Computed values

[r2SCAN] tetragonal Ba-Zn-Ga compound BaZnGa₆ (P4/mmm): phonon energy below which half of the resistivity at 77 K lies = 8.7 meV
[PBEsol+SOC] TiIrGa (P-62m): phonon energy below which half of the resistivity at 77 K lies = 14 meV